Calculated properties

compound	case	functional	bond distance of the new I–Zr bond in the final state [Å]
β-ZrF4(100) with one added ZrF4 unit	ligand transfer F* + HI → I* + HF, which hands I to the added Zr atom (originally bonded to 6 F), 1.54 nm² cell	r2SCAN+rVV10	2.73